First-principles data

formula & symmetry & case & functional & ionization potential (IP) [eV] \\
\hline
Si (silicon) & P21/m & (010) slab, hydrogen-terminated film, 7.7 Å thick & HLE16 & 6.43 \\